Calculated properties

pristine TiN(100), Mo atom (in ClMoO2; bonded to 2 O and Cl, and to N and Ti of the surface) of the adsorbed product of the step MoO2Cl2 → MoO2Cl* + Cl*, adsorbed at an areal density of 0.86/nm² by PBEsol ΔSCF on r2SCAN+rVV10 geometries (remark: its lab check passed, but had no case like this; its calibration, in a metal, may not carry over; the product may have lower forms; less sure for a transition metal in a compound) => core-level Mo 3d5/2 binding energy (from the Fermi level, calibrated to one measured line) 228.94 eV